{"formula": "CrVO2ClF", "sg": "I4/m", "xc": "r²SCAN+U", "E_form [eV/atom]": -2.4}
{"formula": "TaIrAl", "sg": "Cmcm", "xc": "r²SCAN, with independent particles", "film extinction coefficient at 193 nm": 1.99, "real part of the film's complex refractive index at 193 nm": 2.07, "thickness for OD 3 at 193 nm [nm]": 53}
{"formula": "NaIrO2", "sg": "R-3m", "xc": "r2SCAN meta-GGA", "computed band gap [eV]": 1.9}
{"formula": "ZnBe2Te3", "sg": "Imm2", "xc": "r2SCAN meta-GGA", "bulk modulus [GPa]": 56}
{"formula": "Hg3SnTe2F6", "sg": "P-3m1", "xc": "HSE06+D3", "computed min. direct gap [eV]": 3.69, "ρ [g/cm³]": 7.03, "signed distance to the hull of all other phases (positive above) [meV atom⁻¹]": 45}
{"formula": "ScZrRu2(211)", "sg": "Fm-3m", "xc": "r2SCAN meta-GGA", "surface formation energy [J/m^2]": 2.5}
{"formula": "Hf5PtBi2", "sg": "I4/mcm", "xc": "r²SCAN+rVV10", "remark": "the magnetic order is undecided", "total magnetic moment per atom [Bohr magnetons per atom]": 0.1}
{"formula": "PbBi2Si3O9(TeO3)", "sg": "P213", "case": "(111) surface", "xc": "r2SCAN meta-GGA", "surface formation energy [J/m^2]": 1.0}
{"formula": "AgGaTe2", "sg": "Pna21", "xc": "HSE06 hybrid DFT", "computed min. direct gap [eV]": 1.29, "ρ [g/cm³]": 5.81, "signed distance to the hull of all other phases (positive above) [meV atom⁻¹]": -57, "experiment": "AgGaTe2 (chalcopyrite, I-42d): band gap = 1.32 eV (300 K), density = 6.05 g/cm³ (X-ray)"}
{"formula": "Fe7Co", "sg": "Im-3m", "xc": "r²SCAN, from the optical spectrum", "plasma frequency of the Drude term [eV]": 6.21}
{"formula": "K2Cu3(SeO3)4", "sg": "P-1", "xc": "r2SCAN meta-GGA", "volume [Å^3/atom]": 16}
{"formula": "CaGe3Te4", "sg": "R3m", "xc": "HSE06 hybrid DFT", "computed band gap [eV]": 1.1}
{"formula": "Na2Pb3Cl8", "sg": "C2/m", "xc": "r²SCAN+rVV10", "E_form [eV/atom]": -1.6}
{"formula": "MgP3Te", "sg": "P21", "xc": "r²SCAN+rVV10 with independent particles and HSE06's gap, where absorption reaches 1 per μm", "photon energy at which the absorption coefficient reaches 1 μm⁻¹ [eV]": 0.89}
{"formula": "LuScPdB3C3Bi", "sg": "R3", "xc": "r2SCAN meta-GGA", "volume [Å^3/atom]": 14}
{"formula": "zinc blende Ge0.5Si0.5", "sg": "F-43m", "xc": "r²SCAN+rVV10", "shear modulus G [GPa]": 64, "tensile modulus [GPa]": 154}
{"formula": "AgZn2GaSe4", "sg": "I-4", "case": "carriers: electrons", "xc": "PBEsol, with the gap widened to HSE06's", "ion-clamped dielectric constant (E_g increased to the HSE06 value)": 7.0, "static relative permittivity ε_r with the bandgap opened to match HSE06": 10.1}
{"formula": "CaTi2O5(021)", "sg": "Cmcm", "xc": "r2SCAN meta-GGA", "VBM depth below vacuum [eV]": 5.9}
{"formula": "ordered Ge0.75Si0.25O2", "sg": "P-421m", "xc": "r2SCAN meta-GGA", "volume [Å^3/atom]": 9}
{"formula": "CsIO3", "sg": "Pmn21", "xc": "r2SCAN meta-GGA", "bulk modulus [GPa]": 23}
{"formula": "Cu5AgBe4", "sg": "P4/m", "xc": "r2SCAN meta-GGA", "bulk modulus [GPa]": 149}
{"formula": "MgAl2Ti3O10", "sg": "P-1", "xc": "r²SCAN, of the electrons alone, at long wavelengths", "birefringence": 0.115, "refractive index n": 2.162}
{"formula": "CH2O2F2", "sg": "C2/c", "xc": "r2SCAN meta-GGA", "total magnetic moment per atom [Bohr magnetons per atom]": 0.0}
{"formula": "Pt2VO6", "sg": "C2/m", "case": "temperature: 300, grain: 50", "xc": "r²SCAN+U", "r2SCAN+U BTE 4ph share of heat-carrying phonon scattering at T = 300 K [%]": 2.2, "Λ_50 (r2SCAN+U phonon BTE, 300 K) [nm]": 171.0, "κ_L/κ_L,bulk for 50 nm grains at 300 K (r2SCAN+U) [%]": 29}